Simulation summary

| Compound | Symmetry | System | Theory | Remark | Result |
|---|---|---|---|---|---|
| Au1 La3 | P4/mmm, No. 123 | - | PBEsol | - | ρ × λ (directional average) 10.66 10⁻¹⁶ Ω m²; basal-plane resistivity scaling figure of merit (ρ$_{0λ}$) 9.434 10⁻¹⁶ Ω m²; ρλ product along [001] 14.42 10⁻¹⁶ Ω m²; Poisson's ratio (Voigt–Reuss–Hill average) 0.280; polycrystalline longitudinal elastic wave velocity v$_{l}$ 2.683 km/s; aggregate shear-wave velocity V$_{S}$ 1.482 km/s |
| Ni2 Te1 Y2 | P-6m2, No. 187 | -2% (0001) biaxial strain | HSE06 | without LO-TO splitting | ω$_{max}$(Γ) 262 cm-1 |
| Mg2HfZrCu4 | P4/mmm | - | PBEsol | without LO-TO splitting | ω$_{max}$(Γ) 286 cm-1 |
| Al3 Mg1 Sr2 | Cm, No. 8 | - | BEEF-vdW | doubtful: it includes the strain energy of another functional's geometry | ΔH$_{f}$ -0.2 eV per atom |
| Ca1 F1 O4 Ru1 | C2/m, No. 12 | - | HISS | doubtful | calculated energy gap 2.1 eV |
| SnGe | P-6m2 | -0.75% uniaxial strain along [0001] | r2SCAN | - | mean transverse strain ε$_{trans}$ 0.118 % |
| Bi1 Ni6 V1 | P4/mmm, No. 123 | -3% (001) biaxial strain | HISS | - | calculated energy gap 0.0 eV |
| HfZrSnS6 | Cm | +2% biaxial strain in the (001) plane | GW (G₀W₀@r2SCAN) | - | calculated energy gap 1.5 eV |